Calculated properties

At the r2SCAN ΔSCF level, B on Al's site next to C on N's site in wurtzite AlN [P63mc] (charge -1, atom: Al with 3 N at 1.90 to 1.93 Å and 1 C at 1.94 Å, 1.9 Å from the defect) (remark: such values missed their lab check, which had only other elements) shows a core-level Al 2p binding-energy shift (relative to the perfect crystal) of -1.18 eV, an initial-state part of the Al 2p shift (relative to the perfect crystal) of -1.03 eV and a final-state (screening) part of the Al 2p shift (relative to the perfect crystal) of -0.15 eV.
According to r2SCAN+rVV10, Sc substituting for Ga paired with O substituting for N at the 180° domain wall on (21-30) in wurtzite GaN (an IDB* broken by a kink at every 2.5 cells, which steps forward by shifting these kinks along, carrying one defect of charge +1 on every 87 Å² of wall, placed at (0.333, 0.667, 0) and (0.333, 0.667, -0.5) in the cell of the non-polar parent) has a shortest bond of O (in its preferred domain) of 2.01 Å and a Bader charge of O (in its preferred domain) of -1.37 e.
According to HSEsol, an Al-for-Si substitution in α-quartz silica [P3_221] (most stable geometry for each charge state) (remark: not checked against measurements) has a lowest principal value of the elastic dipole (positive if it expands the crystal) (charge -1, Fermi level at the valence band top) of 0.7 eV, a middle principal value of the elastic dipole (positive if it expands the crystal) (charge -1, Fermi level at the valence band top) of 1.3 eV and a highest principal value of the elastic dipole (positive if it expands the crystal) (charge -1, Fermi level at the valence band top) of 4.0 eV.
According to r2SCAN + a Boltzmann size-effect model, C16 copper dialuminide ((100) surface orientation, [001] transport direction, no grain boundaries, purely diffuse surface scattering) (remark: not checked against measurements; its bulk resistivity comes from a calculation that missed its lab check) has a square-wire resistivity at 295 K (5 nm wide) of 18.4 μΩ cm, a square-wire resistivity at 295 K (10 nm wide) of 12.1 μΩ cm and a square-wire resistivity at 295 K (20 nm wide) of 8.77 μΩ cm.
At the harmonic transition-state theory on rev-vdW-DF2 level, HF(a) + O(a) → OH(a) + F(a) on Ir(111) (remark: this method missed its lab check on barriers; a lower minimum than the products' lies just after the saddle) shows a log10 of the backward rate constant in s⁻¹ (300 °C, per site at unit coverages) of 13.1.
According to PW6B95-D3(BJ)//ωB97X-D3(BJ), the entrance-channel complex for gas-phase formation of MoO2(SiBrF2)Br from MoO2Br2 and SiF2 by insertion (singlet state) (remark: not checked against measurements) has an enthalpy at 298 K relative to the separated reactants of -32.3 kJ/mol.
According to HSE06, H interstitial in amorphous In-Ga-Zn-O (In:Ga:Zn = 3:1:1) (number of atoms: 168, sample index: 3) (remark: a learned potential made the glass; the activation energy is too high, to judge by measurements; corrected for the glass's own relaxation) has a long-range migration barrier from the deepest site (charge +1) of 1.42 eV.
According to ωB97M(2)//PBE0-D3(BJ), the gas-phase reaction SiH3(dmae) → SiH3 + dmae (dmae: 2-dimethylaminoethoxo) (remark: not checked against measurements) has a bond dissociation enthalpy at 298 K of 466.4 kJ/mol.
According to r2SCAN+rVV10, monolayer H-WTe2 on a polar monolayer of α-In2Se3 (2×2 on √3×√3 cells, rotated by 30°, the polar layer strained to fit, the polar layer's dipole towards H-WTe2, which lies on its fourfold side) (remark: not checked against measurements) has an interlayer binding energy of 14.34 meV/Å², an interlayer spacing between the facing atomic planes of 3.680 Å, an electrostatic potential step (vacuum above minus below) of 1.395 V and an electron transfer from the polar layer to H-WTe2 of -2.20 ×10¹² cm⁻².
According to LDA, polar orthorhombic (Pca21) ZrO2 with Er on 12.5% of the cation sites and compensating vacancies on 3.12% of the O sites (stress-free, one quasi-random Zr28Er4O62 cell, single domain, axis 1 the long one and 3 along the polarization as counted from fluorite) (remark: not checked against measurements; a more distorted form of the stress-free polar phase is lower) has a piezoelectric constant e33 of -1.11 C/m², a piezoelectric constant e31 of 0.65 C/m², a piezoelectric constant e32 of -1.20 C/m², a piezoelectric constant e15 of 0.14 C/m² and a piezoelectric constant e24 of 0.88 C/m².
At the PBE0-D3(BJ)/SMD//B3LYP-D4 with no outer waters level, the aqueous conversion of [CrF2(OH)3(H2O)]²⁻ (octahedral, quartet) to [CrF2(OH)3]²⁻ (square pyramidal, quartet) (atom balance closed with H2O(liq)) (remark: not checked against measurements) shows a standard Gibbs energy change at 25 °C of 10.9 kJ/mol.
According to r2SCAN with HSE06 band edges, interstitial Mn in α-alumina (under the most favourable growth conditions for the dopant, Δμ_Mn = 0 eV relative to the elemental phase) (remark: a lower state may be missing; not checked against measurements) has a formation energy with Fermi level at valence band top (charge +2) of -2.76 eV, a formation energy with Fermi level at valence band top (charge +1) of 2.05 eV, a formation energy with Fermi level at valence band top (charge -1) of 17.09 eV, a formation energy with Fermi level at valence band top (charge -2) of 24.70 eV, a formation energy with Fermi level at valence band top (charge -3) of 33.50 eV and a formation energy with Fermi level in mid gap of 5.35 eV.
According to PBE0-D3(BJ)/SMD//B3LYP-D4, Si-N bond scission by aqueous H3PO4 in Si(NH2)2F-NHSiH3 (a model cluster for Si3N4) (associative pathway, 6 additional explicit waters, etchant concentration 1 mol/L) (remark: this method missed its lab check) has a Gibbs energy of the third intermediate relative to the separated reactants (adduct, 25 °C) of -51.8 kJ/mol, a Gibbs energy of the fourth transition state relative to the separated reactants (H transfer, 25 °C) of -59.1 kJ/mol, a Gibbs energy of the fourth intermediate relative to the separated reactants (adduct, 25 °C) of -71.8 kJ/mol, a Gibbs energy of the fifth intermediate relative to the separated reactants (adduct, 25 °C) of -104.2 kJ/mol, a Gibbs energy of the sixth transition state relative to the separated reactants (Si-N breaks, 25 °C) of -71.5 kJ/mol and a Gibbs energy of the product complex relative to the separated reactants (25 °C) of -95.8 kJ/mol.
At the r2SCAN+rVV10//rev-vdW-DF2 level, MoCl4* on Mo(321) (remark: the same calculation in rev-vdW-DF2 missed its lab check; some starts fell apart, so it may be short-lived) shows an adsorption energy (negative if bound) of -6.21 eV and a formation energy (against Mo(s), HCl(g) and H2(g)) of -7.04 eV.
According to r2SCAN, polar orthorhombic (Pca21) Hf0.5Zr0.5O2 ((101) film at +3% biaxial strain, one quasi-random Hf16Zr16O64 cell, single domain, axis 1 the long one and 3 along the polarization as counted from fluorite) (remark: not checked against measurements) has an elastic constant C11 of 104 GPa, an elastic constant C22 of 318 GPa, an elastic constant C33 of 338 GPa, an elastic constant C23 of 62 GPa, an elastic constant C13 of -10 GPa and an elastic constant C12 of -27 GPa.
According to r2SCAN on HSE06 geometries, interstitial H in quartz-type germanium dioxide (charge 0, spin 1/2, about C1 symmetry, nucleus: O with 1 H at 0.98 Å and 1 Ge at 1.78 Å, 2.24 Å from the atom with the most spin) (remark: this charge is never the stable one; in a test radical the isotropic part was over 25% off the all-electron value) has an isotropic ¹⁷O hyperfine coupling a of -219 MHz and an axial ¹⁷O hyperfine coupling b (A∥ = a + 2b) of -12.4 MHz.